Computed values

| crystal | symmetry | functional | remark | result |
|---|---|---|---|---|
| Li2LaInO4 | I-42m | HSEsol | without LO-TO splitting | highest zone-center phonon 567 cm⁻¹ |
| Mg2 Na1 P2 Rb1 | P4mm | PBEsol+D3(BJ) | - | electron effective mass 0.20 electron masses |